At the r2SCAN meta-GGA level, Ti2Ni9Ge (P4/mmm) shows an electrons per atom (filled shells, Ti 3d) of 2.9, a band centre from the Fermi level (filled shells, Ti 3d) of -2.92 eV, an electrons per atom (filled shells, Ni 3d) of 8.9, a band centre from the Fermi level (filled shells, Ni 3d) of -2.21 eV, an electrons per atom (filled shells, Ge 4s) of 1.5 and a band centre from the Fermi level (filled shells, Ge 4s) of -9.98 eV.

At the r2SCAN meta-GGA level, Mg5CdS6 (C2/m) shows an electrons per atom (filled shells, Cd 4d) of 10, a band centre from the valence band top (filled shells, Cd 4d) of -7.74 eV, an electrons per atom (filled shells, S 3p) of 5.4 and a band centre from the valence band top (filled shells, S 3p) of -2.18 eV.

At the r2SCAN meta-GGA level, Ca3PtAu3 (C2/m) shows an electrons per atom (filled shells, Pt 5d) of 9.4, a band centre from the Fermi level (filled shells, Pt 5d) of -2.64 eV, an electrons per atom (filled shells, Au 5d) of 9.8 and a band centre from the Fermi level (filled shells, Au 5d) of -4.71 eV.

At the r2SCAN meta-GGA level, SrAgScSe3 (Pnma) shows an electrons per atom (filled shells, Ag 4d) of 9.8, a band centre from the valence band top (filled shells, Ag 4d) of -4.25 eV, an electrons per atom (filled shells, Sc 3d) of 1.6, an electrons per atom (filled shells, Se 4p) of 5.0 and a band centre from the valence band top (filled shells, Se 4p) of -2.57 eV.